Computed values

Crystal  Space group  System  Method  Result
Pt₃Ni₂Ge₂Si₃  No. 65  -  r2SCAN+rVV10  average volume per atom 14.7 A^3/atom
antiperovskite Ca₃SnO  No. 221  shear strain of +1.2% between the [001] and [110] directions  SevenNet-l3i5 (machine-learned potential)  elastic strain energy 0.362 meV atom⁻¹; stress in shear 0.426 GPa
InWO₃  No. 221  R3c starting geometry  PBE  energy relative to the Pm-3m phase -1.06 meV atom⁻¹
VC  No. 225  fixed NbC cell  PBEsol  near-Fermi-level density of states (DOS, window half-width ≈ 0.2 eV) 0.776 states/eV per atom; average Fermi velocity 3.668 10⁵ m/s; largest local magnetic moment (spin contribution) 0.001 Bohr magnetons
Sc2InGaO6  R3  +1.5% biaxial strain in the (0001) plane, other dimensions held  HSE06  computed minimum vertical band gap 4.398 eV
Pt4Ni4Ge3V5  Pm  -  PBEsol  magnetic moment 0.07 μB per atom
AlTaO₄  No. 115  -  PBE  ΔHf -2.67 eV/atom
ordered Ta₀.₅Nb₀.₅C  No. 187  -  r²SCAN  ΔHf -0.58 eV/atom